Simulation summary

The Pᵢ defect in GaP (charge 0, Cs symmetry) was studied in PBEsol at r²SCAN's lattice, where its P–P bond length at the defect (64-site supercell, single k-point) equals 2.148 Å.